Computed values

Ba2AuO2Br in R-3m, (11-20) surface, 8.6 Å film | HSE06 | surface energy: 0.4 J/m2
Zr₃Co₂Au in No. 123 | MS2 (remark: doubtful: the cells may be in different spin or electronic states, so their differences needn't come from the stated change) | density of states within about 0.4 eV of the Fermi energy: 0.800 states/eV per atom
Zr₃Ru₄Ga in No. 166, neutral Zr vacancy (V(Zr)) (14-fold site), 32-atom supercell | r2SCAN | density of states within about 0.4 eV of the Fermi energy: 0.504 states/eV per atom
Mg₂Pb₂SnS₅ in No. 160, (112̄0) surface plane, 5.9 Å slab | r2SCAN | surface energy: 0.5 J/m2
CdZn₃Se₃Te in No. 160, Ga substitutional on Cd (Ga(Cd)), 1/4 substitution | HSE06 (remark: doubtful: it includes the strain energy of another functional's geometry) | substitutional energy: 1.3 eV
Ga₄Al₃AsSb₆ in No. 8, Zn substitutional on Ga (Zn(Ga)) (site 3 of 4), 1/12 substitution | PET-OMAD-S (machine-learned potential) | substitutional energy: 0.5 eV
Hf₂Si, (100) film, slab thickness of about 10 Å | vdW-DF3-opt2 | WF: 3.3 eV
Ti4RuAg in P4/mmm, (110) surface, 4.2 Å film | r2SCAN+D3(BJ)-ATM | density of states within about 0.2 eV of the Fermi energy: 1.342 states/eV per atom